A Zn atom (bonded to 4 O at 1.92 to 2.06 Å) in amorphous In-Ga-Zn oxide (In:Ga:Zn = 2:1:3) (defect-free, quenched sample 3) was studied in r2SCAN with semicore states (remark: such values missed their lab check; a learned potential made the glass), where its quadrupole coupling C_Q of ⁶⁷Zn equals 13.7 MHz.
Within LAK on r2SCAN geometries, a Zn atom (bonded to 4 O; 3.25 Å from the defect) at interstitial H (charge -1; as a hydroxyl; nearest metals Zn at 2.5 Å, Zn at 2.6 Å, Zn at 2.7 Å, Zn at 2.7 Å and Zn at 2.8 Å) in amorphous In-Zn mixed oxide with a molar In-to-Zn ratio of 1:3 (remark: such values missed their lab check; a learned potential made the glass; it may ionize in a larger cell; metals trap two of the electrons, and in HSE06 such forms are almost never as stable as charge +1; includes a lasting rearrangement of the glass) is found to have a quadrupole coupling C_Q of ⁶⁷Zn of -22.1 MHz.
Within LAK on r2SCAN geometries, a Zn atom (bonded to 3 O; to 4 O without the defect; 1.78 Å from the defect) at an O vacancy (charge 0; the missing O was bonded to 4 Zn; nearest metals Zn at 1.6 Å, Zn at 1.8 Å, Zn at 1.8 Å, Zn at 2.2 Å and Zn at 2.7 Å) in amorphous In-Zn oxide (In:Zn = 1:5) (remark: such values missed their lab check; a learned potential made the glass; it may ionize in a larger cell) is found to have a quadrupole coupling C_Q of ⁶⁷Zn of 12.9 MHz.
A Zn atom (bonded to 4 O; 3.31 Å from the defect) at an O vacancy (charge +2; the missing O was bonded to 1 Ga and 2 Zn; nearest metals Zn at 2.3 Å, Zn at 2.6 Å, Ga at 2.9 Å, Zn at 3.1 Å and Zn at 3.1 Å) in amorphous Ga-Zn mixed oxide with a molar Ga-to-Zn ratio of 1:2 was studied in r²SCAN (remark: such values missed their lab check; a learned potential made the glass), where its quadrupole coupling C_Q of ⁶⁷Zn equals 19.1 MHz and its field-gradient asymmetry η equals 0.28.